Calculated properties

- (110) L12 FePt3 surface, terminated by a half-occupied layer of FePt, with 2 Pt beneath: r²SCAN WF 5.00 eV
- (111) half-Heusler ZrNiBi surface, Zr-terminated, with Ni beneath: r²SCAN WF 3.31 eV
- (10-11) Sc4Ru3Al surface (space group R-3m), Al-terminated, with Sc beneath: r²SCAN WF 3.67 eV
- LiLaBi2 (space group P4/nmm), (100) surface, ending in LiLaBi2 over LiLaBi2: r2SCAN+rVV10 WF 3.88 eV